Calculated properties

| Compound | Symmetry | System | Functional | Remark | Result |
|---|---|---|---|---|---|
| Ga2Te5 | I4/m | substitutional Sc on the Ga site (Sc_Ga), 1 of 8 replaced | DFT-HSE06 | doubtful: it includes the strain energy of another functional's geometry | substitution energy E_sub -1.71 eV |
| Sc6TeO12 | R-3 | - | MACE-MPA-0+D3(BJ) (machine-learned potential) | - | formation enthalpy -3.29 eV per atom |
| NbMo4 | I4/m | (100) surface, 10.6 Å film | DFT-HSE06 | doubtful: it includes the strain energy of another functional's geometry | surface energy γ 3.46 J/m² |
| Sc3Ru2Al(110) slab | P4/mmm | 6.9 Å thick film | DFT-r2SCAN | - | surface energy γ 1.90 J/m² |
| MnFeB3(001) slab | Cmcm | 10.3 Å thick film | DFT-PBEsol | - | work function Φ 5.48 eV |
| Ta5Rh4Pd(101) slab | P4/mmm | 11.2 Å thick film | HSE03 | - | work function Φ 4.06 eV |
| SrMg4Ga2 | Cmmm | - | DFT-HSE06 | - | DOS within ~0.2 eV of EF 0.358 states/eV per atom |
| Zr3Ga5(110) slab | Cmcm | 11.0 Å thick film | HISS | doubtful: it includes the strain energy of another functional's geometry | surface energy γ 1.79 J/m² |